First-principles data

Q: What does GGA-PBEsol give for the band of the skeletal bend at CH bonded to two C (mixed with the C-C stretch of CH bonded to two C; skeletal bend at C bonded to two C and Si; the highest in wavenumber of 3 such; one mode per cell) at the reacting site after the step O-H* + SiPh(OMe)3 → O-SiPh(OMe)2* + MeOH on a-SiO$_2$ with 4.1 surface OH sites per nm² (1.5 nm² cell) (remark: such values missed their lab check in r2SCAN+rVV10; one small patch, and a learned potential made the glass; the product may have lower forms)?
A: The ν̃_harm is 990 cm-1.

Task: estimate the HSE result for the H2O/2OH defect from one additional water molecule in a-InGaZnO$_4$ (270 K/ps quench) (at a site beside a void where it rests at charge 0 as two hydroxyls, with O bonded to Ga at 1.99 Å, Zn at 2.02 Å, Zn at 2.03 Å, and O bonded to Ga at 2.03 Å, In at 2.26 Å, In at 2.46 Å) (remark: a learned potential made the glass; not checked against measurements, and a related check on crystals missed; one site in one model).
Answer: energy of two hydroxyls relative to the intact molecule -0.82 eV

Q: What does r²SCAN give for Co$_{\mathrm{Nb}}$ in hexagonal niobium silicide (NbSi$_2$) in P6$_2$22, no. 180 (remark: it's magnetic in only some functionals)?
A: The ΔV$_{rel}$, 243-site supercell is -7.2 Å³, the distance from the point-defect atom to the closest silicon atom is 2.54 Å, the Bader charge of the Co defect atom is -0.01 e and the on-site magnetic moment of the Co point defect, component along the net moment of the supercell is 1.00 Bohr magnetons.

Q: What does r²SCAN give for an O atom (bonded to 2 In and 2 Zn; 3.87 Å from the defect) at an O vacancy (charge 0; the missing O was bonded to 2 In and 2 Zn; nearest metals Zn at 1.7 Å, In at 2.0 Å, In at 2.1 Å, Zn at 2.4 Å and In at 3.2 Å) in amorphous In-Ga-Zn-O (In:Ga:Zn = 1:1:2) (remark: such values missed their lab check; a learned potential made the glass; the sign means little, as η is near 1)?
A: The ¹⁷O quadrupole coupling C_Q (eQV_zz/h) is -2.82 MHz and the quadrupolar asymmetry is 0.97.

Task: estimate the r2SCAN+rVV10 result for a Ga atom (bonded to 3 C) of intact adsorbed GaMe3 on bare Ir(111) (coverage 0.98 per nm²) (remark: at best metastable, as a reacted form is lower).
Answer: shortest Ga–C bond 1.95 Å, d$_{max}$(Ga–C) 2.00 Å and vertical offset Δz from the highest non-H atom of the pre-adsorption surface 4.2 Å

Q: What does r2SCAN + Boltzmann transport give for NiSi(010) surface (MnP prototype) with one titanium adatom per simulation cell (114 Å² surface cell) (remark: this method missed its lab check on pure metals)?
A: The 1 − p, with p the Fuchs specularity parameter (0 for specular reflection) is 0.773, the ⟨Δρ·d⟩ per surface, average over current directions, thick film is 16.77 μΩ cm nm, the surface-scattering contribution to the resistivity–thickness product per surface, thick-film limit, current along [100] is 12.98 μΩ cm nm, the surface-scattering contribution to the resistivity–thickness product per surface, thick-film limit, current along [001] is 20.56 μΩ cm nm, the diffuse scattering cross section per defect is 43.3 Å² and the ρt (defective) − ρt (clean), scaled to an areal defect density of 1 nm⁻² is 9.39 μΩ cm nm.

Q: What does optB88-vdW//rev-vdW-DF2 give for the reaction NiCp(NO)(g) + 2 SiH3Cl(g) → NiSi2(s) + 5/2 C2H2(g) + 2 H2(g) + NO(g) + 2 HCl(g) (remark: this method missed its lab check, putting depositions too far uphill)?
A: The ΔE$_{elec}$ of reaction is 6.50 eV, the reaction Gibbs energy at 200 °C with all gaseous species at partial pressures of 1 bar is 3.18 eV, the reaction Gibbs energy at 300 °C with all gaseous species at partial pressures of 1 bar is 2.56 eV and the reaction Gibbs energy at 400 °C with all gaseous species at partial pressures of 1 bar is 1.93 eV.

Q: What does LDA on rescaled PBEsol geometries give for the (5 4 -1) face of cubic Mo in Im-3m, no. 229 (unreconstructed, vicinal to (110)) (remark: not checked against measurements)?
A: The surface energy is 3.41 J/m^2.

Task: estimate the RPBE//rev-vdW-DF2 result for the reaction Rh(CH2CHCH2)3(g) + Al(CH3)3(g) → RhAl(s) + 2 CH3CHCH2(g) + 3 C2H4(g) (remark: this method missed its lab check, putting depositions too far uphill).
Answer: ΔE$_{elec}$ of reaction -2.38 eV, reaction Gibbs energy at 200 °C with all gaseous species at partial pressures of 1 bar -4.52 eV, reaction Gibbs energy at 300 °C with all gaseous species at partial pressures of 1 bar -4.95 eV and reaction Gibbs energy at 400 °C with all gaseous species at partial pressures of 1 bar -5.36 eV

Task: estimate the HSE06 on r2SCAN geometries result for an O atom (bonded to 3 In and 1 Zn at 2.00 to 2.26 Å) in indium zinc oxide (amorphous, 1 In per 1 Zn) (defect-free, quenched sample 4) (remark: such values missed their lab check; a learned potential made the glass).
Answer: ¹⁷O quadrupole coupling C_Q (eQV_zz/h) -1.29 MHz

Task: estimate the HSE result for tetragonal lanthanum ruthenium phosphide (LaRu$_2$P$_2$) in I4/mmm, no. 139 (r2SCAN structure).
Answer: G/A (ballistic) across (001) 0.653 ×10¹⁵ S/m², G/A (ballistic) across (100) 0.427 ×10¹⁵ S/m², G/A (ballistic) across (110) 0.424 ×10¹⁵ S/m², G/A (ballistic) across (101) 0.488 ×10¹⁵ S/m² and G/A (ballistic) across (111) 0.462 ×10¹⁵ S/m²

Task: estimate the r2SCAN+rVV10//rev-vdW-DF2 result for the reaction SiClOC(CH3)(CHC(CH3)(O))* → SiOC(CH3)(CHC(CH3)(O))* + Cl* on Si-terminated CoSi2(111) (remark: not checked against measurements).
Answer: ΔE$_{rxn}$ (species adsorbed separately) 0.42 eV